Formula & Symmetry & Case & Method & Result \\
\hline
HfTi4Se10 & P-3m1 & -0.75% uniaxial strain along [1-100] & PBE+D3(BJ) & ⟨ε_⊥⟩ 0.142 % \\
monoclinic GeSb2S2Te2 & Cm & at a pressure of 1 GPa & DFT (LDA) & volume per atom 26.8 Å³/atom \\
tetragonal TaK3O8 & I-42m & +1.6% (001) biaxial strain & DFT-PBEsol & conduction-band effective mass 1.48 m0 \\
monoclinic CdMn4O8 & C2/m & - & MACE-MPA-0 (machine-learned potential) & G_H 28.97 GPa; E_Hill 78.80 GPa; ν_H 0.360; v_L (polycrystal) 5.460 km s⁻¹; shear sound speed (polycrystalline) 2.554 km s⁻¹; Θ_D (elastic) 361.9 K \\